First-principles data

Calculations on monoclinic CdSn$_{2}$O$_{3}$ (C2/m) (uniaxial [010] strain of -2.4%) with PBEsol yield a hole mass (harmonic mean over directions) of 1.547 m_e.
Calculations on trigonal Cd$_{4}$Zn$_{2}$S$_{5}$Te (P3m1) with vdW-DF-cx+U yield a hole mass (harmonic mean over directions) of 0.272 m_e.
Calculations on rhombohedral NaNbO$_{3}$ (R3c) with PBE (remark: doubtful) yield a hole mass (harmonic mean over directions) of 2.896 m_e.
With MS2, we obtain for M'-YTaO$_{4}$ (P2/c) (under 15 GPa) a hole mass (harmonic mean over directions) of 1.842 m_e.
Calculations on Hf3Si3N8 (Imm2) (at 16 GPa) with PBEsol (remark: doubtful) yield a hole mass (harmonic mean over directions) of 2.824 m_e.
With PBEsol, we obtain for orthorhombic GeSi$_{3}$O$_{8}$ (Pmmm) (under 5 GPa) a hole mass (harmonic mean over directions) of 1.226 m_e.
With PBEsol, we obtain for GaSc3O6 (R3) (-2% biaxial strain in the (0001) plane) (remark: doubtful) a hole mass (harmonic mean over directions) of 2.379 m_e.
With PBE, we obtain for orthorhombic GaVO$_{4}$ (Cmmm) (under 15 GPa) a hole mass (harmonic mean over directions) of 1.701 m_e.
With PBEsol, we obtain for MgO (Fm-3m) (+3% biaxial strain in the (001) plane) a hole mass (harmonic mean over directions) of 0.809 m_e, an energy relative to the unstrained cell of 15.08 meV/atom and a mean in-plane stress, positive in tension of 8.309 GPa.
With LDA, we obtain for rhombohedral Bi$_{3}$SbS$_{3}$Te$_{3}$ (R3m) (uniaxial [1$\bar{1}$00] strain of +2%) (remark: doubtful) a hole mass (harmonic mean over directions) of 0.189 m_e.
Calculations on an atomically thin sheet of CdI$_{2}$ (under an in-plane biaxial strain of +1%) with PBE yield a hole mass (harmonic mean over directions) of 0.684 m_e, an energy relative to the unstrained cell of 0.950 meV/atom and a mean in-plane stress, positive in tension of 0.313 N/m.
With r²SCAN, we obtain for orthorhombic Sn$_{5}$Ge$_{3}$O$_{8}$ (Imm2) (+1.5% (001) biaxial strain) a hole mass (harmonic mean over directions) of 1.548 m_e.
Calculations on monoclinic GaAlInB$_{5}$N$_{8}$ (Pm) (-2.25% equibiaxial strain in (001), other strain components zero) with GLLB-SC yield a hole mass (harmonic mean over directions) of 1.270 m_e.
Calculations on orthorhombic Mo$_{3}$WS$_{8}$ (Imm2) (+1.5% (010) biaxial strain) with LDA yield a hole mass (harmonic mean over directions) of 0.596 m_e, an energy relative to the unstrained cell of 7.110 meV/atom and a mean in-plane stress, positive in tension of 4.355 GPa.
Calculations on monoclinic Zn$_{2}$SnGeN$_{4}$ (Pc) (-1% (010) biaxial strain) with PBE yield a hole mass (harmonic mean over directions) of 0.287 m_e, an energy relative to the unstrained cell of 2.363 meV/atom and a mean in-plane stress, positive in tension of -2.822 GPa.
With PBE, we obtain for monoclinic Zn$_{2}$GeSiN$_{4}$ (Pc) (uniaxial [001] strain of -0.5%) a hole mass (harmonic mean over directions) of 1.095 m_e, an energy relative to the unstrained cell of 0.231 meV/atom and a uniaxial stress, positive in tension of -1.236 GPa.
With r²SCAN, we obtain for TiSO5 (Pnma) (-0.8% biaxial strain in the (001) plane) (remark: doubtful) a hole mass (harmonic mean over directions) of 1.476 m_e.
With r²SCAN+D3(BJ), we obtain for MgZnO2 (P-6m2) (-1.5% biaxial strain in the (10-10) plane) a hole mass (harmonic mean over directions) of 1.012 m_e, an energy relative to the unstrained cell of 3.059 meV/atom and a mean in-plane stress, positive in tension of -2.783 GPa.
Calculations on monoclinic ScGa$_{2}$AlN$_{4}$ (Pm) with revPBE (remark: doubtful) yield a hole mass (harmonic mean over directions) of 0.604 m_e.
With r²SCAN, we obtain for trigonal Mg$_{3}$P$_{2}$ (P$\bar{3}$m1) a hole mass (harmonic mean over directions) of 0.334 m_e.
Calculations on orthorhombic GaAlPSb (I2$_{1}$2$_{1}$2$_{1}$) (+3.6% shear, axes [100] and [001]) with PBEsol yield a hole mass (harmonic mean over directions) of 0.149 m_e.
With revPBE+D3(BJ), we obtain for hexagonal GaAl$_{2}$N$_{3}$ (P6$_{3}$mc) (+5.4% shear, axes [1$\bar{1}$00] and [0001]) a hole mass (harmonic mean over directions) of 0.688 m_e.
Calculations on monoclinic GaAlO$_{3}$ (Cm) (-2.4% (100) biaxial strain) with LAK (remark: doubtful) yield a hole mass (harmonic mean over directions) of 3.594 m_e.
With GLLB-SC, we obtain for trigonal SrZnTe$_{2}$ (P3m1) (under 0.5 GPa) a hole mass (harmonic mean over directions) of 0.640 m_e.
With r²SCAN, we obtain for tetragonal SnWO$_{5}$ (I4mm) (remark: doubtful) a hole mass (harmonic mean over directions) of 1.503 m_e.
With PBE, we obtain for monoclinic HfPtS$_{4}$ (P2/m) (-2.4% (100) biaxial strain) a hole mass (harmonic mean over directions) of 0.603 m_e.
With RPBE, we obtain for tetragonal LaBiAl$_{2}$O$_{6}$ (P4/mmm) (remark: doubtful) a hole mass (harmonic mean over directions) of 1.268 m_e.
Calculations on hexagonal KSrCO$_{3}$F (P$\bar{6}$m2) with PBE (remark: doubtful) yield a hole mass (harmonic mean over directions) of 1.961 m_e.
Calculations on rhombohedral Na$_{2}$Li$_{2}$OSe (R3m) with PBEsol (remark: doubtful) yield a hole mass (harmonic mean over directions) of 0.656 m_e.
Calculations on rhombohedral CdInAlO$_{4}$ (R3m) (+6.75% shear, axes [11$\bar{2}$0] and [0001]) with PBE (remark: doubtful) yield a hole mass (harmonic mean over directions) of 2.668 m_e.
Calculations on PX-phase PbTiO$_{3}$ with PBE yield a hole mass (harmonic mean over directions) of 1.231 m_e.
With PBE+D3, we obtain for Ge2SiN4 (R3m) (+0.75% biaxial strain in the (0001) plane) a hole mass (harmonic mean over directions) of 0.710 m_e.